Calculated properties

crystal, space group, theory, result
orthorhombic MnSnN2(001) slab, "Pna21, No. 33", r2SCAN, γ_surf 1.18 J/m^2
monoclinic Ge3SiS8, "C2, No. 5", r2SCAN, ε∞ (r2SCAN) 4.80